Computed values

Formula & Symmetry & Method & Theoretical bandgap energy [eV] \\
\hline
PbPt2GaAl3O11 & P63mc & DFT-HSE06 & 2.37 \\